Calculated properties

## HfI4 adsorbed on hydroxylated anatase TiO2(001), with 4.7 terminal OH per nm², coverage 0.78 per nm², intact
HSE06-D3//r²SCAN+rVV10 results
remark: not checked against measurements; the real surface's reconstruction is left out
adsorption energy (negative if bound): -1.88 eV